First-principles data

LAK on r2SCAN geometries predicts that a Ga atom (bonded to 4 O; 3.83 Å from the defect) at an O vacancy holding two H (charge 0; as two H on metals; the missing O was bonded to 3 Zn; nearest metals Zn at 1.6 Å, Zn at 2.1 Å, Zn at 2.3 Å, Zn at 3.1 Å and In at 3.7 Å) in amorphous InGaZnO4 (cooled at 270 K/ps) (remark: such values missed their lab check; a learned potential made the glass) has a ⁷¹Ga quadrupole coupling C_Q (eQV_zz/h) of 11.9 MHz.